{"compound": "PbHgSnS₃", "space_group": "P3m1, no. 156", "method": "r2SCAN", "formation energy per atom [eV atom⁻¹]": -0.40}
{"compound": "Pb3Ge3S2Se4", "space_group": "P-3m1", "method": "PBEsol", "formation energy per atom [eV atom⁻¹]": -0.39}
{"compound": "Si2Ge3C", "space_group": "P3m1", "method": "mBEEF", "remark": "doubtful: it includes the strain energy of another functional's geometry", "formation energy per atom [eV atom⁻¹]": 0.41}
{"compound": "Au₂InSn₄", "space_group": "R-3m, no. 166", "method": "r2SCAN", "formation energy per atom [eV atom⁻¹]": -0.04}
{"compound": "Au₂SnBi", "space_group": "Cm, no. 8", "method": "PET-OMat-S (machine-learned potential)", "formation energy per atom [eV atom⁻¹]": -0.11}
{"compound": "Zn3Hg3Se5Te", "space_group": "C2/m", "method": "HSE06", "remark": "doubtful: it includes the strain energy of another functional's geometry", "formation energy per atom [eV atom⁻¹]": -0.25}
{"compound": "ZrTaNbSb", "space_group": "I4/mmm, no. 139", "method": "PBEsol", "formation energy per atom [eV atom⁻¹]": -0.25}
{"compound": "BAl₅N₅Sb", "space_group": "P3m1, no. 156", "method": "rSCAN", "remark": "doubtful: it includes the strain energy of another functional's geometry", "formation energy per atom [eV atom⁻¹]": -1.07}